Computed values

formula  symmetry  system  functional  remark  isotropic hyperfine coupling A_iso of the ⁷³Ge nucleus [MHz]  b(⁷³Ge) (hyperfine tensor with A∥ = a + 2b) [MHz]
Ge  -  vacancy paired with the F interstitial, at the measured lattice, charge -1, spin 1, about Cs symmetry, nucleus: Ge with 4 Ge at 2.45 Å, 2.45 Å from the atom with the most spin, mean of 2 alike  r2SCAN on HSE06 geometries  the ground state is unsure; probably depends on the cell's size; the isotropic part lacks core polarization  -5.87  -1.09
rutile GeO2  P42/mnm  Ru on Ge's site, charge 0, spin 1, about D2h symmetry, nucleus: Ge with 6 O at 1.86 to 1.91 Å, 3.46 Å from the atom with the most spin, mean of 4 alike  r2SCAN on HSE06 geometries  the isotropic part lacks core polarization  -1.50  -0.16
zinc-blende SiGe  -  vanadium incorporated on the Si sublattice, an ordered alloy, charge -1, spin 1, about Td symmetry, nucleus: Ge with 3 Si at 2.38 to 2.39 Å and 1 V at 2.47 Å, 2.47 Å from the atom with the most spin, mean of 4 alike  PBEsol on HSE06 geometries  the isotropic part lacks core polarization  18.7  1.00
AlN  -  Ge incorporated on the Al sublattice paired with Hf incorporated on the Al sublattice, charge +1, spin 1/2, about C1 symmetry, nucleus: Ge with 4 N at 1.91 to 1.94 Å, part of the defect and with the most spin  DFT-HSE06  this charge is never the stable one; the isotropic part lacks core polarization  -119  -9.15
monoclinic Ga₂O₃  -  Fe incorporated on the Ga sublattice paired with Ge incorporated on the Ga sublattice, charge +1, spin 5/2, on the Ga site with 4 O at a mean 1.84 Å and the Ga site with 6 O at a mean 2.00 Å, about C1 symmetry, nucleus: Ge with 4 O at 1.75 to 1.77 Å, part of the defect, 3.51 Å from the atom with the most spin  PBEsol on HSE06 geometries  the isotropic part lacks core polarization  -0.85  -0.06
hexagonal La₂O₃  P-3m1  Ge incorporated on the La sublattice paired with Ge incorporated on the La sublattice, charge +1, spin 1/2, about C1 symmetry, nucleus: Ge with 3 O at 1.80 to 1.87 Å, part of the defect and with the most spin  DD-PBE0 on HSE06 geometries  this charge is never the stable one; the isotropic part lacks core polarization  -613  -19.1
α-Al₂O₃  -  Ge incorporated on the Al sublattice paired with Si incorporated on the Al sublattice, charge +1, spin 1/2, about C1 symmetry, nucleus: Ge with 5 O at 1.87 to 2.14 Å, part of the defect and with the most spin  DD-PBE0 on HSE06 geometries  this charge is never the stable one; the isotropic part lacks core polarization  -1615  -3.15
quartz (SiO₂)  P3₂21  Ge incorporated on the Si sublattice paired with the Cu interstitial, charge +2, spin 1/2, about C1 symmetry, nucleus: Ge with 4 O at 1.68 to 1.81 Å, part of the defect, 2.84 Å from the atom with the most spin  PBEsol on HSE06 geometries  the isotropic part lacks core polarization  2.73  0.07